Computed values

| Compound | Theory | Remark | E_th (thermochemical, 0 K) [eV] |
|---|---|---|---|
| gas-phase dissociative ionization e⁻ + BH(NMe3) → B(NMe3) + H⁺ + 2 e⁻ | B2GP-PLYP-D3(BJ)//ωB97X-D3(BJ) | not checked against measurements; a ground state's spin is unsure | 17.14 |